When Mg45ScY12 (R-3m) is calculated with r²SCAN, the net magnetic moment μ is 0.00 Bohr magnetons per atom.
When the (310) surface plane of ScMn3N4 (Pm-3m) is calculated with r²SCAN, the surface energy is 1.41 J/m².
When K3H(CO3) (R-3c) is calculated with r2SCAN+rVV10, the self-trapping energy EST of a hole is 0.36 eV and the hole polaron level above the VBM is 1.09 eV.
When BiLuO3 (R3c) is calculated with r2SCANh, the calculated band gap Eg is 4.25 eV.
When interstitial Cl (Cl_i) in barium orthogermanate (Pna21) is calculated with r2SCAN, against HSE06's band edges, the depth of the deepest CTL from the closest band edge is 2.10 eV and the acceptor charge transition level referenced to the VBM is 2.10 eV.
When Pt4Rh3As10P4 (P21/c) is calculated with r²SCAN, the E_form is -0.60 eV atom⁻¹.
When NbTlK3O3F3 (I4mm) is calculated with r2SCAN+rVV10, the bulk elastic modulus is 60 GPa.
When Ta11Ag3CaO30 (R3) is calculated with r²SCAN, the net magnetic moment μ is 0.00 Bohr magnetons per atom.